aqueous oxidation of the Si-H bond of Si(SiH3)(PH2)(OH)-H (a cluster model of silicon with phosphorus) by HO2⁻, 3 further explicit waters, etchant at 1 mol/L, multistep oxidation by PBE0-D3(BJ)/SMD//B3LYP-D4 (remark: this method missed its lab check) → free energy of the pre-reaction complex with respect to the isolated reactants at 25 °C -12.9 kJ mol⁻¹, free energy of the Si–O bond-forming transition state TS1 relative to the isolated reactants at 25 °C 20.2 kJ mol⁻¹, Gibbs energy of the addition intermediate at 25 °C measured from the isolated reactants -3.0 kJ mol⁻¹, ΔG‡ of TS2 for H transfer with O–H formation, Si–H cleavage and O–O cleavage at 25 °C, measured from the separated reactants 34.0 kJ mol⁻¹, Gibbs free energy of the product complex relative to the separated reactants at 25 °C -452.4 kJ mol⁻¹